DFT (r2SCAN) gives ordered Ba0.5Ca0.5Ga2O4 (Imm2, No. 44) a static permittivity of 11.3.
DFT (PBEsol) predicts that calcium pyrovanadate (Ca2V2O7) (C2/m, No. 12) has a static permittivity of 9.6.